vdW-DF2 gives HfBr4 adsorbed on bare W(110) (coverage 0.88 per nm², intact) (remark: at best metastable, as a reacted form is lower in r2SCAN+rVV10) a d_min(Hf_ads-W_surf) of 2.67 Å.